First-principles data

1. clean Si0.5Ge0.5(100)-p(2×2) with buckled dimers, reaction SiH3Me → SiH2Me* + H* (SiH3Me = methylsilane), lateral cell area: 1.22 nm²: r²SCAN+rVV10 (remark: one random arrangement of the alloy) d_TS(Si–Ge) of the bond formed in the reaction 2.92 Å, d_TS(H–Si) of the bond formed in the reaction 1.54 Å, Si–H separation at the saddle point for the bond that breaks 2.00 Å, lower bound for the imaginary normal-mode frequency of the first-order saddle point 174 cm^-1, ZPE correction to the transition-state energy, relative to the separated reactants -0.01 eV